Si dangling bond with three Si back-bonds in the near-interface region of Si(001) covered by SiO₂, 0.7 Å into the Si from interface 2, total charge 0, reaction: Si-H → bare Si + H in a nearby bond by RPBE + transition-state theory with a kT/h prefactor (remark: one path at one site in one model; the products have a lower arrangement; the same calculation in HSE06 missed its lab check) → log10 of the zero-point-corrected reverse rate per second (at 125 °C) 10.8, log10 of the zero-point-corrected reverse rate per second (at 400 °C) 11.9
an O vacancy near the interface of amorphous SiO2 on monolayer MoS2, 4.5 Å into the amorphous SiO2 from interface 1, total charge 0, reaction: Si-Si + H2O → Si-OH + H-Si by r²SCAN+rVV10 + transition-state theory with a kT/h prefactor (remark: one path at one site in one model; may include a change elsewhere in the stack; the products have a lower arrangement; not checked against measurements) → log10 of the zero-point-corrected reverse rate per second (at 125 °C) -20.6, log10 of the zero-point-corrected reverse rate per second (at 400 °C) -6.7